Computed values

| Compound | Space group | Case | Functional | Remark | Result |
|---|---|---|---|---|---|
| Hf<sub>5</sub>MoNi<sub>4</sub> | P4/mmm | - | SevenNet-l3i5 (machine-learned potential) | without LO-TO splitting | top optical phonon 187 cm⁻¹ |
| Ti<sub>5</sub>Li<sub>3</sub> | P4/mmm | - | DFT-PBEsol | without LO-TO splitting | top optical phonon 343 cm⁻¹ |
| HfS<sub>3</sub> (hafnium trisulfide) | P2<sub>1</sub>/m | under uniaxial strain of +1% in the [010] direction | r²SCAN+D3(BJ) | - | volume 20.3 Å³ per atom |
| Mg2V3O8 | C2/m | - | DFT-PBEsol | - | density of states within about 0.4 eV of the Fermi level 0.379 states/eV per atom; spin polarisation near the Fermi level 48.04 %; largest spin moment on one atom 0.800 μB |